r²SCAN+U run on SrMnF₅ [#15] finished: mean-field transition temperature TMF = 55 K, paramagnetic Curie temperature θp = -54 K, magnon bandwidth = 7.2 meV, maximum magnon velocity v_max = 4.0 km s⁻¹, velocity of the slowest spin waves = 0.06 km s⁻¹